Simulation summary

formula	case	theory	remark	lower limit of log10 of the uptake-rate ratio Mo(110)/Si$_{3}$N$_{4}$ at 250 °C	upper limit of the common logarithm of the uptake rate on Mo(110) divided by that on Si$_{3}$N$_{4}$, 250 °C
clean Mo(110) vs. a-Si$_{3}$N$_{4}$ bearing 4.3 NH$_{2}$/nm² and 4.3 NH/nm²	initial uptake of MoO2Cl2 after the inhibitor pivalic acid (100 Pa; a full layer wherever it stays), under 10 Pa of precursor	transition-state theory on optB88-vdW//r2SCAN+rVV10 (no better than guessing on published processes)	r2SCAN+rVV10 missed its lab check on sticking probabilities; first steps on ideal surfaces, not a film's selectivity; one patch of a glass that a learned potential made; the limits are for a further step that takes 1 s or no time; the slab has a lower form; this approach missed its lab check on selectivity; uptake on Si3N4 may be too low	18.7	34.9